{"formula": "amorphous 2:1:2 indium-gallium-zinc oxide", "case": "O atom (neighbours Ga at 1.87 Å (which has 4 O), Zn at 1.94 Å (4 O), Zn at 2.06 Å (4 O), Zn at 2.09 Å (4 O)), defect-free, quenched sample 4, rearranged to a lower-energy structure, broadened by 1 eV, energy axis aligned to the experimental ZnO peak", "xc": "r²SCAN with half a core hole", "remark": "not checked against measurements; a learned potential made the glass", "O K-edge XANES peak height (absolute cross section, peak 1 of 2) [Mb]": 1.38, "O K-edge XANES peak height (absolute cross section, 2nd of 2 peaks) [Mb]": 0.65}